DFT results

* TaWMo<sub>2</sub> [No. 123]: PET-MAD-S 1.6 (machine-learned potential) energy of formation -0.12 eV per atom
* Ti<sub>3</sub>MoIr<sub>2</sub> [No. 65]: r2SCAN energy of formation -0.83 eV per atom
* AgAuSn8 [P2/c]: r2SCAN energy of formation 0.09 eV per atom
* Cu<sub>3</sub>Si [No. 194]: SevenNet-0 (machine-learned potential) energy of formation -0.07 eV per atom [experimental value: Cu3Si (phase not stated): formation enthalpy -13.6 kJ/mol]
* LiCu<sub>3</sub>Cl<sub>4</sub> [No. 121]: SOGGA energy of formation -0.73 eV per atom
* ScMn<sub>2</sub>C<sub>2</sub> [No. 70]: PBEsol energy of formation -0.43 eV per atom
* UPtGe [No. 44]: HSE06 (remark: doubtful: it includes the strain energy of another functional's geometry) energy of formation -1.08 eV per atom
* Ca<sub>2</sub>LaYGa<sub>4</sub>SiGe<sub>3</sub> [No. 8]: MACE-MPA-0 (machine-learned potential) energy of formation -0.59 eV per atom